DFT results

At the r2SCAN meta-GGA level, the coincidence interface of Rh(111) with N-terminated TiN(111) (surface cell ratio 16:13, misorientation 13.9°, ε1 = -0.4% and ε2 = -0.4% in TiN) (remark: not checked against measurements; an idealized interface) shows a work of cleaving inside the Rh, leaving its interfacial layer attached of 4.41 J/m².